{"compound": "MgV2O5", "space_group": "Cmcm", "system": "+2.4% uniaxial strain along [001]", "method": "PBEsol", "average volume per atom [Å^3/atom]": 12.7}